First-principles data

[r2SCAN meta-GGA] LiZrSe2 (P-3m1, no. 164), +1.5% uniaxial strain along [0001]: lowest optical phonon at the zone centre (negative if imaginary) = 141.6 cm⁻¹
[PET-OMat-S (machine-learned potential)] NiPt3Cu8 (P-3m1, no. 164): lowest optical phonon at the zone centre (negative if imaginary) = 81.18 cm⁻¹
[HSE06 hybrid DFT] ordered Al0.25Ga0.75P0.5As0.5 (P3m1, no. 156), at 4 GPa: lowest optical phonon at the zone centre (negative if imaginary) = 54.05 cm⁻¹
[GGA-PBEsol] Rb2LaScS4 (P-3m1, no. 164), on the lattice of Rb2YScS4: lowest optical phonon at the zone centre (negative if imaginary) = 53.44 cm⁻¹, mean electronic relative permittivity = 5.631, long-wavelength refractive index (mean over directions) = 2.373, birefringence (extraordinary less ordinary index) = -0.299
[SevenNet-0 (machine-learned potential)] NaScS2O8 (P-3m1, no. 164): lowest optical phonon at the zone centre (negative if imaginary) = -59.21 cm⁻¹
[r2SCAN meta-GGA] chalcopyrite zinc silicon nitride, +3% biaxial strain in the (110) plane: lowest optical phonon at the zone centre (negative if imaginary) = 168.9 cm⁻¹
[r2SCAN meta-GGA] K2LiYI6 (Fm-3m, no. 225): lowest optical phonon at the zone centre (negative if imaginary) = -33.34 cm⁻¹
[GGA-PBEsol] NbRhGe (F-43m, no. 216), +1.5% uniaxial strain along [110]: lowest optical phonon at the zone centre (negative if imaginary) = 196.0 cm⁻¹
[r²SCAN+D3(BJ)] AuGaTe2 (P1), -0.5% biaxial strain in the (001) plane: lowest optical phonon at the zone centre (negative if imaginary) = 27.23 cm⁻¹
[GGA-PBEsol] Li2CdPbBr6 (R3, no. 146): lowest optical phonon at the zone centre (negative if imaginary) = 46.87 cm⁻¹, mean electronic relative permittivity = 4.550, long-wavelength refractive index (mean over directions) = 2.133, birefringence (extraordinary less ordinary index) = -0.015
[PET-OMat-S (machine-learned potential)] CaAuNiGe2 (I-4m2, no. 119): lowest optical phonon at the zone centre (negative if imaginary) = 36.56 cm⁻¹
[GGA-PBEsol] Sc2SbS (R-3m, no. 166): lowest optical phonon at the zone centre (negative if imaginary) = 165.8 cm⁻¹, resistivity from phonons at 300 K (in the basal plane) = 29.65 μΩ cm, resistivity from phonons at 300 K (along c) = 70.09 μΩ cm, electron-phonon coupling constant λ = 0.429, electrons' mean free path at 300 K = 4.742 nm